Q: What does r2SCAN meta-GGA give for the Σ5 (210)[001] symmetric tilt grain boundary in fcc Ir (pulled along its normal at 0 K with the lateral lattice held, 30-site bicrystal 3.9 Å across at its narrowest with boundaries 13 Å apart, 450 eV cutoff) (remark: not checked against measurements)?
A: The last normal stress before it first gives way is 26.1 GPa.

Task: estimate the RPBE result for Zr substituting for Ni at the Σ9 (221)[1-10] symmetric tilt grain boundary in CsCl-type NiAl (one Zr atom per 0.25 nm² of boundary, pulled along its normal at 0 K with the lateral lattice held, 56-site bicrystal 4.0 Å across at its narrowest with boundaries 14 Å apart) (remark: not checked against measurements; a lower structure of the boundary may exist).
Answer: last normal stress before it first gives way 9.0 GPa